Simulation summary

| compound | system | functional | remark | molar enthalpy of reaction at 298 K [kJ/mol] |
|---|---|---|---|---|
| gas-phase reaction Ir(EtCp)(cod) → Ir(EtCp) + cod | cod: 1,5-cyclooctadiene | ωB97M-V//PBE0-D3(BJ) | not checked against measurements | 489.3 |